With DFT-r2SCAN, we obtain for MgPt2Sn2 (C2/m) a volume of 22 Å³ per atom.
Calculations on strontium calcium zinc phosphide (SrCaZnP₂) (Cmc2₁, no. 36) with DFT-r2SCAN yield a gap slope with pressure of -32.1 meV/GPa, a computed gap slope with log volume of 1.69 eV and a hydrostatic bulk modulus of 52.7 GPa.